DFT-LDA gives ordered In<sub>0.75</sub>Ga<sub>0.25</sub>As<sub>0.75</sub>Sb<sub>0.25</sub> (space group R3m, no. 160) a calculated gap between filled and empty levels of 0.000 eV.
r²SCAN gives the (101) surface plane of Ag<sub>4</sub>Al (space group I4/m, no. 87) (10.2 Å slab) a surface energy of 1.14 J/m2.
r²SCAN predicts that the (110) surface plane of Au<sub>5</sub>ScY<sub>4</sub> (space group P4/mmm, no. 123) (4.9 Å slab) has a surface energy of 1.09 J/m2.
HSE03 gives the (10-10) surface plane of Cu<sub>2</sub>LaMg (space group P6<sub>3</sub>/mmc, no. 194) (11.9 Å slab) (remark: doubtful: it includes the strain energy of another functional's geometry) a surface energy of 1.22 J/m2.